DFT results

PBEsol gives the Σ19 (331)[1-10] symmetric tilt grain boundary in rock-salt TiN (remark: not checked against measurements) a work of separation of 3.06 J/m².
PBEsol predicts that an isolated Cu adatom on Mo(110) with 25% Cr in the top layer (remark: not checked against measurements; the added element's arrangement is assumed) has a hopping diffusion barrier in the easiest direction of 0.470 eV.
rev-vdW-DF2//r2SCAN+rVV10 predicts that the reaction O-Hf(NEt2)3* → O-Hf(NEt2)(NEtCHMe)* + HNEt2 (hydrogen transfer between ligands; following O-H* + Hf(NEt2)4 → O-Hf(NEt2)3* + HNEt2; the grafted Hf is bonded to one O and one OH of the surface) on α-cristobalite SiO2(101) with 4.9 single silanols per nm² (1.63 nm² cell) (remark: not checked against measurements) has an activation barrier of 1.47 eV.
a mean-field microkinetic model on RPBE//rev-vdW-DF2 (worse than guessing on published processes) gives thermal ALD of CuAl2 on Al-terminated θ-CuAl2(001) from Cu(P(CH3)3)(acac), then Al(CH3)2Cl, then H2 (doses: 10 Pa for 2 s then 100 Pa for 10 s then 100 Pa for 10 s, with 5 s purges, acac: acetylacetonate) (remark: this model missed its lab check; the precursor already loosens a ligand as it lands; the model has no sink for the precursor's carbon, so any that stays limits growth; saturation is unsure, as dense layers rebuild the surface; the cycles deposit an excess of the co-reactant's metal, with solid Al2O3 favoured; the co-reactant alone keeps depositing its own metal) a net Al growth per cycle (300 °C) of 1.5 atoms/nm², a net Cu growth per cycle (300 °C) of 0.00 atoms/nm², a net Al growth per cycle (400 °C) of 120 atoms/nm² and a net Cu growth per cycle (400 °C) of 0.012 atoms/nm².